{"compound": "Fe2CrI8", "space_group": "Cm", "method": "r2SCAN+U+rVV10", "principal component of the electric field gradient at the chromium site [×10²¹ V/m²]": 0.42, "Cr quadrupolar asymmetry parameter η_Q": 0.17, "absolute value of the nuclear quadrupole coupling constant of chromium [MHz]": 1.54, "highest Cr NQR frequency [MHz]": 0.772}